Task: estimate the MACE-MPA-0 (machine-learned potential) result for BaLuCuNiO5 (P4mm).
Answer: mean atomic volume 12.5 Å3/atom

Q: What does rVV10 give for Rb2LiSbF6 (Fm-3m)?
A: The heat of formation is -2.79 eV per atom.

Task: estimate the MACE-MPA-0 (machine-learned potential) result for LiHfIrSi (F-43m).
Answer: polycrystalline longitudinal sound velocity 5.236 km s⁻¹, vt (polycrystal) 2.652 km s⁻¹ and θD^el 362.2 K

Task: estimate the hybrid DFT (HSE06) result for Al4Ga2P3Sb3 (P-4m2, no. 115) ((001)-plane biaxial strain: -3.6%) (remark: doubtful).
Answer: direction-averaged hole mass mh (harmonic mean) 0.221 m0

Task: estimate the r2SCAN+rVV10 result for Ti2VMoTe8 (Pmm2).
Answer: cell length a 3.666 angstrom, lattice parameter b 13.75 angstrom, c-axis length 6.399 angstrom, ρ 6.503 g/cm³ and mean NN distance 2.750 angstrom

Task: estimate the DD-r2SCANH result for GdHO (R-3m, no. 166).
Answer: net magnetization 2.33 μB/atom

Q: What does PET-OMAD-S (machine-learned potential) give for Ag2MgS2 (P21/c)?
A: The heat of formation is -0.50 eV per atom.

Q: What does hybrid DFT (HSE06) give for RbBe4P3 (R-3m)?
A: The calculated minimum vertical band gap is 1.992 eV.